- Sr3Au4Sb2 (C2/m): r2SCAN+rVV10 bulk modulus 59 GPa
- orthorhombic Ca₂FeO₄ (Cmce): r2SCAN+U net magnetization 0.00 μ_B/atom
- tetragonal CuFeO (P4/nmm): r2SCAN meta-GGA (remark: metallic, and in good metals electrons carry most of the heat) bulk-to-shear modulus ratio 2.87, vl 5.90 km/s, shear sound velocity 2.88 km/s, average elastic wave velocity vm 3.23 km/s, Debye temperature 443 K, amorphous limit of the lattice thermal conductivity 1.4 W m⁻¹ K⁻¹
- monoclinic NbS₄I (C2/c): r2SCAN+rVV10 theoretical bandgap 0.00 eV
- monoclinic Sn₂PO₄ (C2): r2SCAN+rVV10 theoretical energy gap including spin-orbit interaction 0.00 eV
- NbMoPd4 (Pmmm): r2SCAN meta-GGA mean Bader atomic volume of niobium 13.3 Å3, mean Bader atomic volume of molybdenum 13.9 Å3, mean Bader atomic volume of palladium 15.9 Å3
- tetragonal YRuBN (P4/nmm): r2SCAN meta-GGA ρλ figure of merit along the worst transport axis 56.0 ×10⁻¹⁶ Ω m²
- cubic RuIrP (F4̄3m): r2SCAN meta-GGA interband imaginary permittivity ε″ at 3 eV 10, interband imaginary permittivity ε″ at 5 eV 8.8
- rhombohedral SrMg₂AgAu₄ (R3̄m): r2SCAN meta-GGA elastic stiffness constant C11 103 GPa, elastic stiffness constant C12 59.3 GPa, elastic stiffness constant C13 42.4 GPa, elastic stiffness constant C33 79.3 GPa, elastic stiffness constant C44 22.0 GPa, elastic stiffness constant C14 -14.4 GPa
- cubic ZnMn₄Se₈ (F4̄3m): r2SCAN meta-GGA manganese site moment 3.65 Bohr magnetons
- hexagonal Y₂Ni₃Ga₆ (P6̄2m): r2SCAN meta-GGA shortest Ni–Ga distance 2.34 Å, shortest Y–Ga distance 3.06 Å
- monoclinic Sr₃Fe₂Cu₂As₄ (P2/c): r2SCAN meta-GGA Bader partial charge averaged over Sr sites 1.41 e, Bader partial charge averaged over Fe sites 0.60 e, Bader partial charge averaged over Cu sites -0.14 e, Bader partial charge averaged over As sites -1.29 e